Calculated properties

| Formula | System | Functional | Direction-averaged optical dielectric constant | Mean long-wavelength refractive index | experiment |
|---|---|---|---|---|---|
| monoclinic ZnWO₄ | +2.4% uniaxial strain parallel to [001] | r²SCAN+D3(BJ) | 4.928 | 2.220 | unstrained ZnWO4 (P2/c): refractive index = 2.19 (single crystal, at 633 nm) |